Calculated properties

At the rev-vdW-DF2 level, the surface reaction Mo(OH)Cl₄(ad) → MoCl₄(ad) + OH(ad) on Si-terminated MoSi₂(101̄1) (hexagonal phase) (remark: the surface itself rearranges) shows a Mo-O distance in the transition state (breaking bond) of 2.92 Å, a magnitude of the transition state's imaginary frequency (rigid slab) of 199 cm-1, a net Bader charge on the adsorbate in the transition state of -1.91 e and a zero-point correction to the forward barrier of -0.05 eV. At the rev-vdW-DF2 level, the reaction MoO3* → MoO2* + O* on Mo(321) shows a Mo-O distance in the transition state (breaking bond) of 2.34 Å, a magnitude of the transition state's imaginary frequency (rigid slab) of 53 cm-1, a net Bader charge on the adsorbate in the transition state of -2.31 e and a zero-point correction to the forward barrier of -0.03 eV. At the rev-vdW-DF2 level, the dissociation of adsorbed MoO(OH) into adsorbed Mo(OH) and O on Mo/N-terminated β-Mo₂N(001) shows a Mo-O distance in the transition state (breaking bond) of 2.82 Å, a magnitude of the transition state's imaginary frequency (rigid slab) of 75 cm-1, a net Bader charge on the adsorbate in the transition state of -0.70 e and a zero-point correction to the forward barrier of -0.05 eV.